DFT results

pristine p(2×2)-reconstructed Si(100) with buckled dimers, O atom (bonded to N) of intact adsorbed N2O, areal coverage of 0.85 per square nanometer by HSE06 ΔSCF on r2SCAN+rVV10 geometries (remark: not checked against measurements; at best metastable, as a reacted form is lower; less sure, as electrons probably drifted into a level that the hole pulls down) → ΔE$_B$(O 1s) relative to N-bonded O in N$_2$O gas -6.00 eV
Ga$_2$IrLi (space group Fm$\bar{3}$m), grain-boundary-free, perfectly rough surfaces (p = 0), orientationally averaged by RPBE + a Boltzmann size-effect model (remark: not checked against measurements; its bulk resistivity comes from a calculation that missed its lab check) → ρ$_{film}$ (5 nm, 295 K) 28.1 micro-ohm cm, ρ$_{film}$ (10 nm, 295 K) 23.9 micro-ohm cm, ρ$_{film}$ (20 nm, 295 K) 21.9 micro-ohm cm, ρ$_{film}$ (50 nm, 295 K) 20.7 micro-ohm cm
CC(O)CO(ads) → CCO(ads) + CO(ads) on Mo(111) by r2SCAN+rVV10//rev-vdW-DF2 (remark: not checked against measurements) → reaction energy with each species adsorbed separately -0.59 eV
gas-phase reaction Hf(NMe2)3(OCH2CF3) → Hf(NMe2)3 + OCH2CF3 by ωB97M-V//PBE0-D3(BJ) (remark: not checked against measurements) → ΔH$_{diss}$(298 K) of the bond 526.2 kJ mol⁻¹, reaction Gibbs free energy at 298 K and 1 bar 470 kJ mol⁻¹, reaction Gibbs free energy at 500 K and 1 bar 429 kJ mol⁻¹, reaction Gibbs free energy at 700 K and 1 bar 387 kJ mol⁻¹
4H-CSi (space group P6$_3$mc), tantalum interstitial ($\mathrm{Ta_{i}}$), 4H polytype, charge +3, atom: C with 3 Si at 1.86 to 1.98 Å and 1 Ta at 1.93 Å, 1.9 Å from the defect by r²SCAN → C Bader charge q (ground state) -2.19 e, change in C Bader charge relative to the perfect crystal 0.54 e
single Br-for-Si substitution in the terminating Si plane of IrSi(011), lattice parameters b < a < c, Br moves off the lattice site on relaxation by rev-vdW-DF2 (remark: this method missed its lab check on pure metals) → E$_{sub}$ (Br from HBr(g) − ½H$_2$(g), Si to Si(s)) 0.88 eV
amorphous In-Ga-Zn-O (In:Ga:Zn = 3:1:1), O atom (bonded to 2 Ga and 1 Zn; 2.61 Å from the defect) at interstitial H (charge -1; as a hydroxyl; nearest metals Zn at 2.3 Å, Zn at 2.4 Å, Ga at 2.5 Å, Ga at 2.6 Å and In at 2.6 Å) by HSE06 on r2SCAN geometries (remark: such values missed their lab check; a learned potential made the glass; it may ionize in a larger cell; metals trap two of the electrons, and in HSE06 such forms are almost never as stable as charge +1) → ¹⁷O quadrupolar coupling constant C_Q 4.99 MHz
the gas-phase dissociative ionization e⁻ + B(SiCl3)Cl2 → BCl2 + SiCl3⁺ + 2 e⁻ by B2GP-PLYP-D3(BJ)//ωB97X-D3(BJ) (remark: not checked against measurements) → reaction threshold energy from thermochemistry at 0 K 11.54 eV
ZB AsGa, iodine replacing arsenic ($\mathrm{I_{As}}$) by r²SCAN → Q$_{Bader}$(I), q = +2 -0.40 e
amorphous In-Ga-Zn-O (In:Ga:Zn = 1:1:4), Ga atom (neighbours O at 1.83, 1.86, 1.87 and 1.88 Å; nearest metal In at 2.96 Å), melt-quench model no. 4, without defects by HSE06 ΔSCF on r2SCAN geometries (remark: not checked against measurements; a learned potential made the glass) → ΔE$_B$(Ga 2p) with respect to the pristine-film Ga average -0.25 eV
gas-phase reaction SnCl3(OH) → SnCl3 + OH by PBE0-D3(BJ) (remark: not checked against measurements) → ΔH$_{diss}$(298 K) of the bond 338.8 kJ mol⁻¹, reaction entropy ΔS$_r$ (298 K, 1 bar) 138 J/(mol K)
clean (111) surface of copper, reaction C8H17S* → C8H17* + S* at a full inhibitor layer of 1-octanethiol (bound by OctSH → C8H17S* + ½ H2; 6.1 per nm²), 1.48 nm² supercell by optB88-vdW//r2SCAN+rVV10 (remark: r2SCAN+rVV10 missed its lab check on layers' densities and losses) → activation energy (E$_{act}$) 1.40 eV